PET-OMAD-S (machine-learned potential) gives CaGaAl2 (space group #62) (remark: without LO-TO splitting) an ω_max(Γ) of 344 1/cm.
SevenNet-l3i5 (machine-learned potential) gives SrPd2Ga (space group #194) (remark: without LO-TO splitting) an ω_max(Γ) of 178 1/cm.
GGA-PBEsol gives Sr2FeAuO6 (space group #148) (remark: not the ground state; doubtful; without LO-TO splitting) an ω_max(Γ) of 550 1/cm.
EAM (force field) predicts that Ti2TaCo3 (space group Imma) (remark: without LO-TO splitting) has an ω_max(Γ) of 297 1/cm.
GGA-PBEsol predicts that LaRhNiP2 (space group #129) (remark: without LO-TO splitting) has an ω_max(Γ) of 367 1/cm.
MACE-MPA-0 (machine-learned potential) gives TiV2C2 (space group #166) (remark: without LO-TO splitting) an ω_max(Γ) of 631 1/cm.
GGA-PBEsol gives ScZr2N3 (space group #164) (remark: without LO-TO splitting) an ω_max(Γ) of 542 1/cm.
GGA-PBEsol gives Y8C4Bi (space group #12) (remark: without LO-TO splitting) an ω_max(Γ) of 464 1/cm.
GGA-PBEsol gives InBNP (space group #8) (remark: without LO-TO splitting) an ω_max(Γ) of 1154 1/cm.
GGA-PBEsol gives Cs2TaBr2I4 (space group #12) (remark: without LO-TO splitting) an ω_max(Γ) of 206 1/cm.
GGA-PBEsol gives La4Ga2Al (space group #166) (remark: without LO-TO splitting) an ω_max(Γ) of 206 1/cm.
GGA-PBEsol predicts that Pt2PdGe4 (space group #166) (remark: without LO-TO splitting) has an ω_max(Γ) of 223 1/cm.